| Compound | Space group | Case | Functional | Remark | Result |
|---|---|---|---|---|---|
| α-cristobalite SiO2(101) slab with 4.9 single Si–OH groups per square nanometer of surface | - | reaction O-Zr(NMe2)3* + N2H4 → O-Zr(NMe2)2(NHNH2)* + HNMe2 (co-reactant's ligand exchange; following O-H* + Zr(NMe2)4 → O-Zr(NMe2)3* + HNMe2; the grafted Zr is bonded to one O and one OH of the surface), 1.63 nm² cell | RPBE//r²SCAN+rVV10 | r2SCAN+rVV10 missed its lab check on barriers; a barrierless path may exist; the starting surface has a lower form | activation barrier (from the adsorbed state) 0.67 eV; transition-state energy (relative to the separated reactants) 0.67 eV |
| V_Ga near the interface of pseudomorphic Al0.25Ga0.75N on GaN(0001) | - | 4.2 Å into the Al0.25Ga0.75N from interface 1, the Ga face, (0001), of GaN against Al0.25Ga0.75N, at a site bonded to 4 N | HSE | one site in one model; the defect moves or rebonds away from this site; not converged with the cell's size; this method missed its lab check | vertical level above valence band of GaN (charge +4 to +3) 0.79 eV; relaxation energy after the vertical transition (charge +4 to +3) 0.72 eV; mass-weighted displacement ΔQ between the charge states (+4/+3) 1.9 amu^½ Å |
| m-HfO2(001) with TiN(111) top and bottom electrodes | - | added N atom (bonded to 3 Ti at 2.11 to 2.34 Å and 2 Hf at 2.14 to 2.17 Å; 1.4 Å outside the electrode's outer plane) at interstitial N (1.4 Å outside the electrode's outer plane) in a stack | r²SCAN ΔSCF | atoms' shifts narrowly missed their lab check; one small model of the interface | core-level N 1s binding energy (from the Fermi level, calibrated to one measured line) 397.33 eV; core-level N 1s binding-energy shift (relative to the mean line inside the electrode without the defect) 0.25 eV |
| Si–Si bond rupture on H₂O attack in aqueous medium (silicon represented by the cluster SiH(SiH3)2–SiH3) | - | 4 further explicit waters, in pure water, direct path with no adduct | r²SCAN-D4/SMD//B3LYP-D4 | this method missed its lab check; the change with temperature is unreliable | log10 of the Eyring rate per bond in s⁻¹ (80 °C, in pure water) -9.4; log10 of the Eyring rate per bond in s⁻¹ (160 °C, in pure water) -6.9 |
| polar orthorhombic (Pca21) HfO2 with Sn on 6.25% of the cation sites | - | (001) film at 0% biaxial strain, one quasi-random Hf30Sn2O64 cell, uniform polarization reversal through the tetragonal structure | r²SCAN+rVV10 | this method missed its lab check; real films switch at far lower fields | intrinsic coercive field from the path's steepest slope (forward) 20.5 MV/cm; intrinsic coercive field from the path's steepest slope (backward) 19.8 MV/cm |
| zinc-blende AlP | F-43m | interstitial F, charge -1, no free-carrier scattering, 1e20 defects/cm³, 300 K, relaxation-time approximation | r²SCAN + T-matrix and Boltzmann transport | this method missed its lab check on dopants that give free carriers; the defect's scattering is probably a little low; rough, as an atom is too loosely held to be harmonic | phonon frequency (below which 50% of the heat is carried) 2.8 THz; phonon mean free path (below which 50% of the heat is carried) 100 nm |
| alpha-quartz GeO2 | - | N–N defect pair (N(O)–N(O)), charge 0, atom: O with 2 Ge at 1.77 Å, 2.4 Å from the defect | r²SCAN | - | Bader charge of O (ground state) -1.25 e; change in the Bader charge of O (from the perfect crystal) 0.01 e |
| elementary step RhO(CH2CHCH2)* + * → Rh(CH2CHCH2)* + O* on Rh(100) | - | - | optB88-vdW//rev-vdW-DF2 | the same calculation in rev-vdW-DF2 missed its lab check | activation barrier from the adsorbed reactant 0.18 eV |